Calculated properties

| Formula | Space group | Theory | ΔH_f [eV/atom] | observed |
|---|---|---|---|---|
| Ba24HgZr5O36 | P-1 | r²SCAN0 | -2.94 | - |
| ZrSiSb | Pnma | r²SCAN | -0.59 | - |
| Hf2In2N | P-3m1 | r²SCAN | -0.90 | - |
| CuMg30AlO32 | P4/mmm | HSE | -2.74 | - |
| Sc5Zr7Ni8Cu4Sn12 | Pm | r²SCAN | -0.70 | - |
| Ba6AgS5 | P-3m1 | r²SCAN+rVV10 | -2.03 | - |
| NiBe7Zn4 | R-3m | r²SCAN | -0.09 | - |
| Zr4Ru3Ag2 | I4/mmm | r²SCAN | -0.46 | - |
| potassium disulfide | Cmce | r²SCAN+rVV10 | -1.10 | K2S2 (P-62m): formation enthalpy = -432.2 kJ/mol (298 K) |
| FrMgSb | P63/mmc | r²SCAN | -0.58 | - |
| K4PbI6 | R-3c | r²SCAN+rVV10 | -1.42 | - |
| tantalum nitride | Pm | r²SCAN | -1.33 | TaN (phase not stated): formation enthalpy = -58.2 kcal/mol (298 K) |